Computed values

* platinum dinitride(110) slab [No. 205], top layer N, then Pt (out of Pt2N2) and N: DFT-r2SCAN work function φ 4.57 eV
* B20 nickel monosilicide(110) slab [No. 198], top layer Si, then NiSi: DFT-r2SCAN work function φ 4.83 eV; vs experiment: NiSi (Pnma): work function 4.82 eV
* Ta2S [Pbcm], (001) surface, ending in half a plane of S over Ta: DFT-r2SCAN work function φ 4.53 eV
* Zr2Au [I4/mmm], (001) surface, ending in half a plane of Au over Zr: DFT-r2SCAN work function φ 4.50 eV